Crystal, Symmetry, System, Theory, Remark, Formation energy [eV per atom], experiment
Cs4Pb3GeBr12, Im-3m, -, MACE-MPA-0 (machine-learned potential), -, -1.4, -
GaB5N4P2, Amm2, -, r²SCAN+D3(BJ), doubtful: it includes the strain energy of another functional's geometry, -0.3, -
NbW2Mo, C2/m, C2/m order with 44% unlike pairs, PBE, doubtful: it includes the strain energy of another functional's geometry, -0.1, -
ordered Hf0.75Zr0.25S2, Immm, -, PBE, -, -1.5, -
MnSb2Se4, C2/m, spins ferromagnetic, r2SCAN, doubtful: it includes the strain energy of another functional's geometry, -0.5, -
Nb3W3Al2, Pmm2, -, LDA, -, -0.1, -
Sr2HfZrO6, P4/mmm, -, PBE, -, -3.3, -
MnPtPdNi, Pmmm, -, optB86b-vdW, -, -0.2, -
Co3PdB2, Fmm2, -, RPBE, doubtful: it includes the strain energy of another functional's geometry, 0.0, -
TaCoRe, P3m1, -, SCAN, doubtful: it includes the strain energy of another functional's geometry, -0.1, -
Cd3In2GeO8, Cm, -, LDA, -, -1.5, -
orthorhombic silver indium sulfide, -, -, PBEsol, -, -0.4, -
ZnPb3, I4/mmm, -, PBE, -, 0.1, -
LiHg6Cd, P4/mmm, -, PBEsol, -, -0.1, -
V4N, Pm-3m, -, revTPSS, doubtful: it includes the strain energy of another functional's geometry, -0.5, -
BiSb3S6, -, two-dimensional crystal, PBE, -, -0.2, -
BeLa2P2Te, P-6m2, -, PET-OMat-S (machine-learned potential), -, -1.0, -
4H-cadmium iodide, -, -, PBE+D3(BJ), -, -0.9, CdI2 (phase not stated): formation enthalpy = -48.6 kcal/mol (298 K)
MoRe, P3m1, -, PBE, -, 0.2, -
Ti4Cr2AlSn4, Immm, -, PBE, -, -0.1, -
ordered LiCl0.25I0.75, P3m1, -, MACE-MPA-0+D3(BJ) (machine-learned potential), -, -1.6, -
Ge2CSe6, C222, -, PBEsol, -, 0.3, -
Ge2Sb2S5, -, two-dimensional crystal, PBE, -, -0.2, -
ordered Cs0.5Na0.5Cl, Cmcm, -, PET-OMat-S (machine-learned potential), -, -2.0, -
In2Si2O7, C2/m, -, r2SCAN, doubtful: it includes the strain energy of another functional's geometry, -2.5, -
Sr2InPS6, Pmm2, -, PET-OMat-S (machine-learned potential), -, -0.9, -
BST50, Amm2, -, MACE-MPA-0 (machine-learned potential), -, -3.3, -
Mn6AuGaC2, P4/mmm, -, r2SCAN, doubtful: it includes the strain energy of another functional's geometry, -0.2, -
MgLu2TiO6, P4/mmm, -, PW91, doubtful: it includes the strain energy of another functional's geometry, -2.9, -
LaPb2TaO6, Fm-3m, -, SevenNet-0 (machine-learned potential), -, -2.2, -
Pb2BiTaO6, Fm-3m, -, PBE, -, -1.6, -
TaWSSe3, P3m1, -, PBE, doubtful: it includes the strain energy of another functional's geometry, -0.7, -